DFT results

Crystal & Case & Method & Remark & Adsorption energy penalty vs. the clean surface (positive = weaker binding) [eV] \\
\hline
SiH3 adsorbed on Ru(10-15) precovered with 2.4 Me-amd per nm² & 1.69 nm² cell, Me-amd: N,N'-dimethylacetamidinate & rev-vdW-DF2 & this method missed its lab check on clean surfaces; an adsorbed state may be short-lived; the clean surface's cell may differ in width & 0.15 \\
Al(CH3)3 adsorbed on Al-terminated θ-CuAl2(001) precovered with 3.8 (Cp) per nm² & surface cell area 1.83 nm² & optB88-vdW//rev-vdW-DF2 & the same calculation in rev-vdW-DF2 missed its lab check on clean surfaces; the surface itself rearranges; the search may have missed a lower arrangement of the layer; the clean surface's cell may differ in width; it binds differently on the clean surface & 0.05 \\
TaCl₅ on Si-terminated TaSi₂(101̄2) with a preadsorbed N(CH₃)₂ density of 3.9 × 10¹⁴ cm⁻² & surface cell area 1.53 nm² & RPBE//rev-vdW-DF2 & the same calculation in rev-vdW-DF2 missed its lab check on clean surfaces; it binds differently on the clean surface & 0.39 \\
AlH3(N(CH3)3) adsorbed on Al/Rh-terminated RhAl(110) precovered with 15.8 Al per nm² & surface cell area 1.01 nm² & rev-vdW-DF2 & this method missed its lab check on clean surfaces; the surface itself rearranges; an adsorbed state may be short-lived; it may split as it lands & 1.88 \\
SiH3SiH2 adsorbed on Mo(110) precovered with 2.3 (Cp) per nm² & 1.75 nm² cell & RPBE//rev-vdW-DF2 & the same calculation in rev-vdW-DF2 missed its lab check on clean surfaces; an adsorbate has partly split; an adsorbed state may be short-lived; the clean surface's cell may differ in width & -0.50 \\
Al(CH3)3 adsorbed on Al/Co-terminated CoAl(110) precovered with 6.6 CO per nm² & 0.91 nm² cell & optB88-vdW//rev-vdW-DF2 & the same calculation in rev-vdW-DF2 missed its lab check on clean surfaces; an adsorbed state may be short-lived; it may split as it lands; it binds differently on the clean surface & 0.46 \\
SiH₃ adsorbed on the O-precovered (14.5 nm⁻²), Si-terminated (112) surface of tetragonal WSi₂ & surface cell area 1.24 nm² & optB88-vdW//rev-vdW-DF2 & the same calculation in rev-vdW-DF2 missed its lab check on clean surfaces; the surface itself rearranges; an adsorbed state may be short-lived; the layer has a lower arrangement that the search missed; may include a further rebuilding of the surface & 0.92 \\